Task: estimate the DFT-PBEsol result for RuAgZn2 (space group Fm-3m).
Answer: elastic Debye temperature 345.7 K